InP [F-43m], P vacancy at the P core of the Lomer edge dislocation, Burgers vector 1/2⟨110⟩, line along ⟨110⟩, glide plane (001), core structure: 5/7 ring, one defect per 16.7 Å of line by DFT-r2SCAN (remark: the crystal between the cell's cores is strongly sheared) → distance r from the core center, most stable site, charge state +1 3.4 angstrom, excess Voronoi cell volume in the defect-free core at its preferred segregation site (charge state +1) -10.0 %
silicon carbide [P6_3mc], Si_i at the C core of the vacancy-type Frank partial, 4H polytype, b = 1/4[0001], ξ along ⟨11-20⟩, faulted (0001) plane, lowest-energy core among those searched, 12.3 Å line length per defect by DFT-r2SCAN → distance r from the core center, most stable site, charge state +1 1.6 angstrom, excess Voronoi cell volume in the defect-free core at its preferred segregation site (charge state +1) 1.8 %